Ag in Fm-3m, P on Ag's site at the 1/2⟨110⟩ edge dislocation, Burgers vector 1/2⟨110⟩, line along ⟨112⟩, glide plane (111), one defect per 9.9 Å of line
functional: DFT-PBEsol
nearest-neighbor distance of P in the bulk: 2.84 Å
Löwdin partial charge of P in bulk material: -0.86 e